Calculations on a neutral Co vacancy (10-fold site) in ThCo9Si2 [I41/amd] (24-atom cell) with DFT (r2SCAN) yield a density of electronic states g(E) within roughly 0.4 eV on either side of the Fermi level of 0.956 states/eV per atom, a spin polarisation near the Fermi level of -47.96 % and a max. atomic spin moment m_s of 1.675 μ_B. With r2SCAN+rVV10, we obtain for Ni₇Sn₈ [P2/m, no. 10] a density of electronic states g(E) within roughly 0.4 eV on either side of the Fermi level of 0.383 states/eV per atom. Calculations on NbRh₇ [Fm3̄m, no. 225] with hybrid DFT (HSE06) yield a density of electronic states g(E) within roughly 0.4 eV on either side of the Fermi level of 0.750 states/eV per atom. Calculations on a beryllium substitutional on palladium in 1T-palladium ditelluride (1/9 substitution) with HSEsol yield a density of electronic states g(E) within roughly 0.4 eV on either side of the Fermi level of 0.335 states/eV per atom. Calculations on GeSSc₆Te₄ [C2/m, no. 12] with r2SCAN+SOC yield a density of electronic states g(E) within roughly 0.4 eV on either side of the Fermi level of 0.545 states/eV per atom. With DFT (PBEsol), we obtain for ordered Hf₂In₀.₅Ga₀.₅N [P6̄m2, no. 187] a density of electronic states g(E) within roughly 0.4 eV on either side of the Fermi level of 0.328 states/eV per atom. Calculations on Pt substituting for Pd (next to 6 Ag, 4 Pd and 2 Sn) in Pd3Ag2Sn [P2/m] (1 in 12) with DFT (r2SCAN) yield a density of electronic states g(E) within roughly 0.4 eV on either side of the Fermi level of 0.312 states/eV per atom. With DFT (r2SCAN), we obtain for Mo substituting for Mn in MnIr7 [I4/mmm] (1 in 4) a density of electronic states g(E) within roughly 0.4 eV on either side of the Fermi level of 0.809 states/eV per atom, a spin polarisation near the Fermi level of 3.81 %, a total magnetic moment per cell of 3.964 μ_B and a max. atomic spin moment m_s of 3.799 μ_B. With AM05, we obtain for Ti3Rh6FeCo2 [C2/m] (remark: not the ground state) a density of electronic states g(E) within roughly 0.4 eV on either side of the Fermi level of 1.083 states/eV per atom, a spin polarisation near the Fermi level of -9.88 % and a max. atomic spin moment m_s of 2.232 μ_B. With r2SCAN+SOC, we obtain for the neutral carbon vacancy (site 2 of 5) in C₅TaTi₃W [R3m, no. 160] (supercell of 40 atoms) a density of electronic states g(E) within roughly 0.4 eV on either side of the Fermi level of 0.285 states/eV per atom. Calculations on La2Ru3Ni [R-3m] with vdW-DF-C09 (remark: doubtful: the average over energy may be far from the value at the Fermi level itself, and can even change the other way) yield a density of electronic states g(E) within roughly 0.4 eV on either side of the Fermi level of 0.968 states/eV per atom. Calculations on a nitrogen substitutional on oxygen in a sheet of Cl₄OOsTl (1/4 substitution) with DFT-LDA yield a density of electronic states g(E) within roughly 0.4 eV on either side of the Fermi level of 0.559 states/eV per atom. With hybrid DFT (HSE06), we obtain for an iridium substitutional on gold in Au₂Nb₃ [I4/mmm, no. 139] (25% Ir-doped) a density of electronic states g(E) within roughly 0.4 eV on either side of the Fermi level of 0.554 states/eV per atom. With DFT (PBEsol), we obtain for a rhodium substitutional on cobalt (8-fold site) in Co₃Ga₂Ge₂ [Immm, no. 71] (6.67% Rh-doped) a density of electronic states g(E) within roughly 0.4 eV on either side of the Fermi level of 0.565 states/eV per atom. Calculations on a copper substitutional on silver in AgInIrMg [F4̄3m, no. 216] (1/8 substitution) with DFT (PBEsol) yield a density of electronic states g(E) within roughly 0.4 eV on either side of the Fermi level of 0.385 states/eV per atom. Calculations on AlB2-type ScB2 [P6/mmm] with PBEsol+SOC yield a density of electronic states g(E) within roughly 0.4 eV on either side of the Fermi level of 0.301 states/eV per atom.